{"formula": "Au", "sg": "Fm-3m", "case": "O trapped at a vacancy, vacancies in equilibrium, under 1 bar of O2, if no compound forms", "xc": "PBEsol on rescaled r2SCAN geometries", "remark": "not checked against measurements", "log10 of the solubility in O atoms per host atom (100 °C)": -21.8, "log10 of the solubility in O atoms per host atom (400 °C)": -13.6, "log10 of the solubility in O atoms per host atom (800 °C)": -9.7}